Within PBEsol, the GeNiV(001) surface (space group Pnma) (7.0 Å thick film) is found to have a near-Fermi-level density of states (DOS, window half-width ≈ 0.2 eV) of 1.081 states/eV per atom. Within HSE06, a (11-20) surface slab of C4Ti2VW (approximately 8 Å thick) is found to have a near-Fermi-level density of states (DOS, window half-width ≈ 0.2 eV) of 0.247 states/eV per atom. the Ag2Mg6Pt(10-10) surface (space group P-3m1) (8.1 Å thick film) was studied in r2SCAN+SOC (remark: doubtful: the cells may differ in a second way, such as a distortion that only some of them made, so their differences needn't come from the stated change), where its near-Fermi-level density of states (DOS, window half-width ≈ 0.2 eV) equals 0.418 states/eV per atom. ordered Mg0.2Zn0.8Zr (space group P4/mmm) was studied in AM05, where its near-Fermi-level density of states (DOS, window half-width ≈ 0.2 eV) equals 0.425 states/eV per atom.